DFT results

F-43m InP(100) on Pbam PbZrO3(001) by r²SCAN+rVV10 → work of separation 1.17 J/m², shortest distance across 2.11 Å, interface dipole 0.409 eV
cubic K₂Pt(110) on bixbyite Dy₂O₃(110) by r²SCAN+rVV10 → work of separation 1.05 J/m², shortest distance across 2.57 Å, interface dipole -0.222 eV
P63/mmc NiSb(10-11) on Fm-3m TaN(100), fit 2 by r²SCAN+rVV10 → work of separation 2.36 J/m², shortest distance across 1.92 Å, contact potential 1.35 eV
I41/amd Sn(100) on P63/mmc Ru2B3(10-10) by r²SCAN+rVV10 → work of separation 2.16 J/m², shortest distance across 2.43 Å, contact potential -0.973 eV
tetragonal LaOCl(001) on cubic BaO(100) by r²SCAN+rVV10 → work of separation 0.326 J/m², shortest distance across 3.30 Å, interface dipole 0.161 eV
body-centered cubic Li(110) on hexagonal NbAu₂(101̄0), lattice match 3 by r²SCAN+rVV10 → work of separation 3.00 J/m², shortest distance across 2.50 Å, contact potential -2.16 eV
hexagonal MoS₂(0001) on trigonal CaZn₂P₂(0001) by r²SCAN+rVV10 → work of separation 0.408 J/m², shortest distance across 2.88 Å, interface dipole -0.00552 eV
cubic ThO₂(111) on cubic Ge(111) by r²SCAN+rVV10 → work of separation 0.629 J/m², shortest distance across 3.40 Å, interface dipole -0.111 eV
cubic InAs(111)A on rhombohedral Sb₂Te₃(0001) by r²SCAN+rVV10 → work of separation 0.403 J/m², shortest distance across 3.18 Å, interface dipole 0.111 eV
Fm-3m CoSi2(110) on Ia-3 Ho2O3(110) by r²SCAN+rVV10 (remark: this method failed a lab check: work of separation) → work of separation 1.57 J/m²
orthorhombic ScGe(010) on tetragonal BaSrTi₂O₆(110) [perovskite (100)] by r²SCAN+rVV10 (remark: this method failed a lab check: work of separation) → work of separation 2.67 J/m²
Pm-3m K3OI(100) on Pcca BiGaO3(001) by r²SCAN+rVV10 → work of separation 1.51 J/m², shortest distance across 2.18 Å, interface dipole -3.62 eV
tetragonal InGaP₂(100) [zincblende (110)] on cubic CsCl(110) by r²SCAN+rVV10 → work of separation 0.431 J/m², shortest distance across 3.03 Å, interface dipole 2.15 eV
cubic MgAl₂O₄(110) on α-CaF₂(110) by r²SCAN+rVV10 → work of separation 1.19 J/m², shortest distance across 1.81 Å, interface dipole 1.17 eV
Pd(111) on InTaO4(010) (wolframite structure) by r²SCAN+rVV10 (remark: this method failed a lab check: a work of adhesion's change between two substrates) → work of separation 1.35 J/m², work of adhesion (at most twice the metal's surface energy) 1.35 J/m², contact angle 107 degrees
P63/m Sr3GaN3(0001) on P-3m1 SnS2(0001) by r²SCAN+rVV10 → work of separation 0.570 J/m², shortest distance across 3.14 Å, interface dipole -1.76 eV
P63/mmc Zr(0001) on Fm-3m Cu(111) by r²SCAN+rVV10 → work of separation 3.69 J/m², shortest distance across 2.54 Å, contact potential -0.637 eV
cubic Li₂S(110) on tetragonal CuGaSe₂(101), lattice match 2 by r²SCAN+rVV10 → work of separation 0.492 J/m², shortest distance across 2.20 Å, interface dipole -0.921 eV
cubic TaC(100) on zircon-type ZrSiO₄(100) by r²SCAN+rVV10 (remark: this method failed a lab check: work of separation) → work of separation 1.09 J/m²
cubic ZrRu(110) on bct In(001), lattice match 4 by r²SCAN+rVV10 → work of separation 2.52 J/m², shortest distance across 2.74 Å, contact potential 0.255 eV
tetragonal NbP(103) on tetragonal NbAs(103) by r²SCAN+rVV10 → work of separation 2.60 J/m², shortest distance across 2.62 Å, contact potential 0.0975 eV
orthorhombic HfGeTe₄(010) on cubic CdTe(110) by r²SCAN+rVV10 → work of separation 0.156 J/m², shortest distance across 3.46 Å, interface dipole 0.101 eV
cubic TiPtSn(110) on monoclinic SrBi₂O₄(100) by r²SCAN+rVV10 → work of separation 1.75 J/m², shortest distance across 1.76 Å, interface dipole 2.24 eV
trigonal Ho₂O₂Se(0001) on rhombohedral Bi₂Se₃(0001) by r²SCAN+rVV10 → work of separation 0.304 J/m², shortest distance across 2.98 Å, interface dipole -0.146 eV
R3m KNO3(11-20) on Ibam Ba2ZnSb2(010) by r²SCAN+rVV10 → work of separation 0.447 J/m², shortest distance across 2.77 Å, interface dipole 0.0703 eV
Co(0001) on Pb-ended PbTiO3(100) (tetragonal perovskite structure) by r²SCAN+rVV10 (remark: this method failed a lab check: a work of adhesion's change between two substrates) → work of separation 1.04 J/m², work of adhesion (at most twice the metal's surface energy) 1.04 J/m², contact angle 126 degrees
I-4 ZnGa2S4(100) on R-3m CdCN2(01-12) by r²SCAN+rVV10 → work of separation 0.232 J/m², shortest distance across 2.81 Å, interface dipole -0.239 eV
tetragonal ZnGa₂Te₄(100) on cubic AlAs(110) by r²SCAN+rVV10 → work of separation 0.398 J/m², shortest distance across 2.56 Å, interface dipole 0.359 eV
Pm-3m VIr3(111) on Pnma BaSi2O5(100) by r²SCAN+rVV10 (remark: this method failed a lab check: work of separation) → work of separation 0.387 J/m²
cubic Ca(100) on cubic TaN(100) by r²SCAN+rVV10 → work of separation 1.39 J/m², shortest distance across 2.38 Å, contact potential -0.242 eV
tetragonal Sn(110) on cubic CoSi₂(110), lattice match 4 by r²SCAN+rVV10 → work of separation 1.91 J/m², shortest distance across 2.51 Å, contact potential -0.468 eV
orthorhombic NiGe(001) on cubic BeSe(100) by r²SCAN+rVV10 (remark: this method failed a lab check: work of separation) → work of separation 1.12 J/m²